Computed values

| compound | symmetry | system | method | remark | result |
|---|---|---|---|---|---|
| PtZnSi | F4̄3m | at the lattice parameters of PtCdSi | rVV10 | - | mean density of states in a window of roughly ±0.2 eV centred on E_F 0.486 states/eV per atom; Fermi-surface average of v_F 8.339 10⁵ m/s |
| ZrNbMo2Si4 | Pmmm | - | WC | - | mean density of states in a window of roughly ±0.2 eV centred on E_F 0.570 states/eV per atom |
| TiWC₂ | Pmm2 | - | r2SCAN meta-GGA | - | mean density of states in a window of roughly ±0.2 eV centred on E_F 0.711 states/eV per atom; Fermi-surface average of v_F 2.842 10⁵ m/s |
| MoCo2Ge | Fm-3m | - | DFT (PBEsol) | - | mean density of states in a window of roughly ±0.2 eV centred on E_F 1.746 states/eV per atom; Fermi-surface average of v_F 1.600 10⁵ m/s; degree of spin polarisation around E_F -30.08 %; largest local spin magnetic moment μ_spin 0.865 μ_B; ħω_p (directional average) 4.100 eV; ⟨ρλ⟩ (orientational average) 6.814 10⁻¹⁶ Ω m² |
| Fe2PtCo | Pmmm | on the lattice of Fe2PtPd | r2SCAN meta-GGA | - | mean density of states in a window of roughly ±0.2 eV centred on E_F 0.859 states/eV per atom; Fermi-surface average of v_F 3.324 10⁵ m/s; degree of spin polarisation around E_F -70.32 %; largest local spin magnetic moment μ_spin 3.126 μ_B |
| KLaTiNbO6 | F-43m | +1.6% uniaxial strain along [111] | DFT (PBE) | - | mean density of states in a window of roughly ±0.2 eV centred on E_F 0.201 states/eV per atom |
| LaZn2 | Imma | at 2 GPa | DFT (PBEsol) | - | mean density of states in a window of roughly ±0.2 eV centred on E_F 0.707 states/eV per atom |
| ReNbTe₄ | P3m1 | at a pressure of 3 GPa | r²SCAN+rVV10 | - | mean density of states in a window of roughly ±0.2 eV centred on E_F 0.663 states/eV per atom |
| MnFe₃ | P6̄m2 | - | DFT-LDA | - | mean density of states in a window of roughly ±0.2 eV centred on E_F 1.199 states/eV per atom; Fermi-surface average of v_F 3.309 10⁵ m/s |
| copper(I) aluminate | P4/mmm | - | PBE+D3(BJ) | - | mean density of states in a window of roughly ±0.2 eV centred on E_F 0.263 states/eV per atom; Fermi-surface average of v_F 1.796 10⁵ m/s |
| LaIr₂ | Fd3̄m | -4.5% equibiaxial strain in (001) | DFT (PBE) | - | mean density of states in a window of roughly ±0.2 eV centred on E_F 0.612 states/eV per atom; strain energy 64.09 meV/atom; half-trace of the in-plane stress tensor (compression negative) -12.58 GPa |
| Sr₂TiRuS₆ | I4/m | - | DFT-LDA | - | mean density of states in a window of roughly ±0.2 eV centred on E_F 0.244 states/eV per atom |
| Be₅Pd | F4̄3m | - | r2SCAN meta-GGA | - | mean density of states in a window of roughly ±0.2 eV centred on E_F 0.142 states/eV per atom |
| Mn₆ZnGeC₂ | P4/mmm | - | revPBE | - | mean density of states in a window of roughly ±0.2 eV centred on E_F 0.702 states/eV per atom; degree of spin polarisation around E_F -36.33 %; largest local spin magnetic moment μ_spin 1.751 μ_B |
| ordered Ga₀.₅In₀.₅Sb | P3m1 | +1% equibiaxial strain in (0001) | DFT-LDA | - | mean density of states in a window of roughly ±0.2 eV centred on E_F 0.035 states/eV per atom; strain energy 1.946 meV/atom; half-trace of the in-plane stress tensor (compression negative) 1.033 GPa |
| RuRh2Co2 | I4/mmm | - | r²SCAN+rVV10 | - | mean density of states in a window of roughly ±0.2 eV centred on E_F 1.003 states/eV per atom; degree of spin polarisation around E_F -30.89 %; largest local spin magnetic moment μ_spin 1.994 μ_B |
| Au₃CuSn₄ | P2/m | - | DFT (PBEsol) | - | mean density of states in a window of roughly ±0.2 eV centred on E_F 0.330 states/eV per atom |
| tantalum(IV) carbide | P6₃mc | - | r2SCAN meta-GGA | doubtful | mean density of states in a window of roughly ±0.2 eV centred on E_F 0.340 states/eV per atom |
| Ti₂PtPdSi₄ | Pm | uniaxial strain ε = -1% along [010] | r2SCAN meta-GGA | - | mean density of states in a window of roughly ±0.2 eV centred on E_F 0.379 states/eV per atom; strain energy 0.384 meV/atom; uniaxial tensile stress (negative in compression) -0.784 GPa |
| Nb₂SnMoS₈ | - | two-dimensional structure, uniaxial Δa/a_0 = +0.8%, with a the shortest lattice vector | GFN1-xTB (tight binding) | - | mean density of states in a window of roughly ±0.2 eV centred on E_F 0.607 states/eV per atom; strain energy 0.285 meV/atom; uniaxial stress (tension positive) 0.430 N/m |
| B1 scandium(III) nitride | - | - | DFT (PBEsol) | - | mean density of states in a window of roughly ±0.2 eV centred on E_F 0.029 states/eV per atom; G_VRH 167.7 GPa; Young's modulus (Voigt–Reuss–Hill average) 399.0 GPa; elastic constant C11 431.1 GPa; elastic constant C12 106.1 GPa; elastic constant C44 171.2 GPa |
| ZrNbC₂ | P4/mmm | - | PBE+rVV10L | - | mean density of states in a window of roughly ±0.2 eV centred on E_F 0.321 states/eV per atom; Fermi-surface average of v_F 6.603 10⁵ m/s |
| FeCo₂Ni₄Au | Pmm2 | +1% equibiaxial strain in (100) | DFT (PBEsol) | - | mean density of states in a window of roughly ±0.2 eV centred on E_F 1.023 states/eV per atom; degree of spin polarisation around E_F -68.40 %; largest local spin magnetic moment μ_spin 2.686 μ_B; strain energy 1.610 meV/atom; half-trace of the in-plane stress tensor (compression negative) 2.317 GPa |
| GeNbCSn | Pmm2 | at a pressure of 4.5 GPa | rev-vdW-DF2 | - | mean density of states in a window of roughly ±0.2 eV centred on E_F 0.550 states/eV per atom; Fermi-surface average of v_F 4.249 10⁵ m/s |